First-principles data

compound  space group  case  method  remark  result  measured
Cd2Zn3S4Se  R3m, no. 160  neutral interstitial Se, periodic cell with 40 atoms  PBE+D3  -  calculated largest energy gap near the Fermi level 0.698 eV; calculated HOMO-LUMO gap 0.698 eV  -
ordered Ga0.2Al0.8Sb  R3m, no. 160  Se-for-Sb substitution (site 3 of 5), substituted fraction x = 1/20  r2SCAN  doubtful  calculated largest energy gap near the Fermi level 0.657 eV  Ga0.2Al0.8Sb (alloy, F-43m): band gap 1.49 eV (300 K, cast ingot, p-type 8.6e17 to 2.8e18 cm-3, optical)
NaCdP  P63mc, no. 186  -  r²SCANh  -  calculated largest energy gap near the Fermi level 1.009 eV; calculated HOMO-LUMO gap 1.009 eV  -
ordered Ge0.3Si0.7  R3m, no. 160  -  PBE  -  calculated largest energy gap near the Fermi level 0.352 eV; calculated HOMO-LUMO gap 0.352 eV  Ge0.3Si0.7 (alloy, amorphous): optical gap 1.5 eV (film, hydrogenated (a-Si1-xGex:H))